r²SCAN run on Pt solute atom at the [001] symmetric tilt Σ5 (310) grain boundary in face-centred cubic Rh, solute on the Rh site 1.8 Å away from the interface plane, boundary area of 0.91 nm² per solute atom (remark: this method missed its lab check) finished: segregation energy relative to a substitutional site in bulk Rh (negative = favorable segregation) = -0.05 eV